DFT results

Task: estimate the DFT-PBE result for a (11-20) thin film of AlBN2 (about 7 Å thick (on the ordered crystal's own axes), with In for the outermost Al).
Answer: ionization potential (IP) 4.06 eV

Experimentally, ZnS (phase not stated) has an ionisation energy of 7.6 eV.
Q: What does DFT (LDA) give for the (11-20) 9R-ZnS surface [R3m] (5.6 Å film)?
A: The ionization potential (IP) is 6.31 eV.

Task: estimate the HSEsol result for the (100) PdPtS2 surface [P2/m] (15.3 Å film) (remark: doubtful: the step to a band edge, which was taken from another method's bands, may not hold here).
Answer: ionization potential (IP) 6.30 eV

Measurements on SiO2 (amorphous) find an ionisation energy of 9.4 eV.
Q: What does WC give for the (001) surface of keatite (SiO2) [P43212] (9.1 Å film)?
A: The ionization potential (IP) is 7.92 eV.

Task: estimate the HSE06@PBE result for the (11-20) YAlO3 surface [R-3c] (5.3 Å film).
Answer: ionization potential (IP) 7.52 eV

Task: estimate the HSE06@PBE result for the (11-20) In3P2As surface [P3m1] (6.3 Å film).
Answer: ionization potential (IP) 5.51 eV

Task: estimate the optB88-vdW result for the (100) ordered Hf0.5Zr0.5O2 surface [I-4m2] (8.0 Å film).
Answer: ionization potential (IP) 6.99 eV

Task: estimate the HSE06@PBE result for the (001) tetragonal SnF2 surface (8.2 Å film).
Answer: ionization potential (IP) 6.40 eV

Task: estimate the DFT (r2SCAN) result for the (110) NaNO2 surface [Imm2] (9.1 Å film).
Answer: ionization potential (IP) 6.00 eV

Task: estimate the DFT-PBEsol result for a 2D slab of BiSbSe2Te.
Answer: ionization potential (IP) 5.59 eV

Q: What does DFT-PBEsol give for the (11-20) ordered In0.6Ga0.4P0.4As0.6 surface [R3m] (6.2 Å film)?
A: The ionization potential (IP) is 5.09 eV.

Task: estimate the DFT-PBEsol result for the (11-20) ordered In0.6Al0.4P surface [R3m] (8.2 Å film).
Answer: ionization potential (IP) 5.49 eV

Task: estimate the DFT (r2SCAN) result for the (11-20) InGaNAs surface [R3m] (7.4 Å film).
Answer: ionization potential (IP) 4.77 eV

Task: estimate the hybrid DFT (HSE06) result for a 2D slab of GeTe.
Answer: ionization potential (IP) 4.44 eV

Q: What does TPSS give for a (001) thin film of ordered Hf0.5Ti0.5O2 (about 7 Å thick (on the ordered crystal's own axes), with Te for the outermost O)?
A: The ionization potential (IP) is 5.15 eV.

Task: estimate the r2SCAN+D4 result for the (100) α-CdSO4 surface (9.9 Å film).
Answer: ionization potential (IP) 7.98 eV